| crystal | space group | theory | density [g/cm³] | energy above competing phases [meV/atom] |
|---|---|---|---|---|
| monoclinic Pb2BiO2 | P2_1/m, no. 11 | rev-vdW-DF2 | 8.66 | 31 |